At the r²SCAN level, CuTiSi (space group Pnma, orthorhombic) shows a resistivity at 300 K (a) of 30 μΩ cm, a resistivity at 300 K (b) of 60 μΩ cm and a resistivity at 300 K (c) of 53 μΩ cm.
At the PBEsol level, PdUAs₂ (space group P4/nmm, tetragonal) shows a resistivity at 300 K (a) of 26 μΩ cm and a resistivity at 300 K (c) of 230 μΩ cm.
According to r²SCAN, GaZr₃C (space group Cmcm, orthorhombic) has a resistivity at 300 K (a) of 22 μΩ cm, a resistivity at 300 K (b) of 81 μΩ cm and a resistivity at 300 K (c) of 69 μΩ cm.
According to PBEsol with spin–orbit coupling, Hg₃Y (space group P6₃/mmc, hexagonal) has a resistivity at 300 K (a) of 32 μΩ cm and a resistivity at 300 K (c) of 34 μΩ cm.